| Crystal | Space group | Case | Method | Result |
|---|---|---|---|---|
| Cu$_{x}$Ag$_{1-x}$GaS$_{2}$ (x = 0.375) | I$\bar{4}$2d | random-alloy phase | r²SCAN | mean Cu–S NN distance 2.33 angstrom; mean Ag–S NN distance 2.53 angstrom |
| YMg$_{1-x}$Au$_{x}$ (x = 0.767) | Pm$\bar{3}$m | random-alloy phase | r²SCAN | mean Y–Mg NN distance 3.22 angstrom; mean Y–Au NN distance 3.13 angstrom |
| (Lu$_{x}$Gd$_{1-x}$)$_{2}$O$_{3}$ (x = 0.75) | Ia$\bar{3}$ | random-alloy phase | r²SCAN | mean Lu–O NN distance 2.24 angstrom; mean Gd–O NN distance 2.31 angstrom |
| Cu$_{2}$ZrIn$_{0.75}$Al$_{0.25}$ | Fm$\bar{3}$m | random-alloy phase | r²SCAN | mean Cu–In NN distance 2.78 angstrom; mean Cu–Al NN distance 2.66 angstrom |
| Pb$_{x}$La$_{1-x}$S (x = 0.233) | Fm$\bar{3}$m | random-alloy phase | r2SCAN+rVV10 | mean Pb–S NN distance 2.96 angstrom; mean La–S NN distance 2.95 angstrom |
| Ta$_{x}$Zr$_{1-x}$Ir$_{3}$ (x = 0.75) | Pm$\bar{3}$m | random-alloy phase | r²SCAN | mean Ta–Ir NN distance 2.76 angstrom; mean Zr–Ir NN distance 2.79 angstrom |
| Mo(Se$_{1-x}$S$_{x}$)$_{2}$ (x = 0.889) | P6$_{3}$/mmc | random-alloy phase | r2SCAN+rVV10 | mean Mo–Se NN distance 2.52 angstrom; mean Mo–S NN distance 2.40 angstrom |
| CuAl0.5Rh0.5O2 | R-3m | random alloy | r²SCAN | mean Al–O NN distance 1.92 angstrom; mean Rh–O NN distance 2.04 angstrom |
| Ti0.5Al1.5O3 | P-1 | random alloy | r2SCAN+U | mean Ti–O NN distance 2.03 angstrom; mean Al–O NN distance 1.93 angstrom |
| V$_{x}$Ti$_{1-x}$O$_{2}$ (x = 0.75) | Pnma | random-alloy phase | r2SCAN+U | mean V–O NN distance 1.94 angstrom; mean Ti–O NN distance 1.96 angstrom |
| Mn$_{x}$Zr$_{1-x}$Pt$_{3}$ (x = 0.25) | Pm$\bar{3}$m | random-alloy phase | r²SCAN | mean Mn–Pt NN distance 2.82 angstrom; mean Zr–Pt NN distance 2.83 angstrom |
| CaV$_{x}$Ti$_{1-x}$O$_{3}$ (x = 0.375) | Pnma | random-alloy phase | r2SCAN+U | mean V–O NN distance 1.94 angstrom; mean Ti–O NN distance 1.96 angstrom |